shorted MIM structure with TiN(001) plates and a (001)-oriented P4mm PbZr0.5Ti0.5O3 insulator, 16 cation planes thick, ending in (Zr,Ti)O2 below and PbO above, ordered alloy, rock-salt TiN strained to fit the film, abrupt single-domain model, polarized toward the top interface by r²SCAN+rVV10 (remark: not checked against measurements; the electrode is strained by up to 5.5%; sensitive to spin) → electric flux density D at mid-thickness of the film 85.4 μC/cm2